Calculations on the (21-30) surface of Lu3Al (P63/mmc) with r²SCAN yield a work function of 3.4 eV. Calculations on the (112) surface of CePdIn4 (Cmcm) with r²SCAN yield a work function of 4.0 eV. With r²SCAN, we obtain for the (01-12) surface of TmLu2Fe9 (R-3m) a work function of 3.6 eV. Calculations on the (102) surface of Tb4RuTe (Pnma) with r²SCAN yield a work function of 3.3 eV. Calculations on the (001) surface of HfVGe (I4/mmm) with r²SCAN yield a work function of 3.1 eV. Calculations on the (211) surface of MnIr8 (I4/mmm) with r²SCAN yield a work function of 5.0 eV. Calculations on the (100) surface of CaBe2Ge2-type SrPd2Sb2 with r²SCAN yield a work function of 4.1 eV. With r²SCAN, we obtain for the (332) surface of V2B (I4/m) a work function of 4.5 eV.